DFT results

Crystal & Space group & System & Method & Nearest-neighbour C–As distance, charge state +1 [Å] & Nearest-neighbour C–As distance, charge state 0 [Å] & Nearest-neighbour C–As distance, charge state -1 [Å] \\
\hline
Ga$_{7}$AlAs$_{8}$ & F-43m, cubic & C in an interstitial position, chemically ordered alloy & HSE06 & 1.79 & 1.84 & 1.90 \\